Q: What does RPBE//rev-vdW-DF2 give for *Mo(PF$_{3}$)$_{2}$ → *Mo(PF$_{3}$) + *PF$_{3}$ on the Si-terminated (110) facet of Mo$_{5}$Si$_{3}$ (remark: an earlier saddle may be higher)?
A: The E$_{TS}$ − E$_{IS}$, with the adsorbed reactant as initial state is 1.84 eV.